* Sc<sub>11</sub>Ga<sub>20</sub>WO<sub>48</sub> (P1): r²SCAN formation energy per atom -2.60 eV/atom
* Ca8Pd8Zn8H (Cm), no spin: r²SCAN density 5.85 g/cm^3, cohesive energy (E<sub>coh</sub>) 3.16 eV/atom, N(E<sub>F</sub>) 0.37 per eV per atom
* BaMo3Te3 (P63/m): r2SCAN+rVV10 total magnetic moment per atom 0.00 μ_B/atom
* TiSi2O6 (C2): HSE06 calculated bandgap 6.24 eV
* Y<sub>5</sub>Sb<sub>4</sub>Se (Immm): r2SCAN+rVV10 bulk modulus B 69 GPa
* Zr<sub>4</sub>Pd<sub>2</sub>N (Fd-3m): r²SCAN total magnetic moment per atom 0.00 μ_B/atom
* Mg<sub>2</sub>CdSe<sub>3</sub> (Cmc2<sub>1</sub>): r²SCAN high-frequency dielectric constant ε<sub>∞</sub> (r2SCAN) 4.80
* YHf<sub>3</sub>N (Pmn2<sub>1</sub>): r²SCAN calculated bandgap 0.00 eV